Simulation summary

With PBEsol, we obtain for a neutral Cr-on-Cu antisite in Cu2Cr3AsS8 (R-3m) (28-atom cell, from the pure elements) a ΔE<sub>f</sub> of 0.01 eV.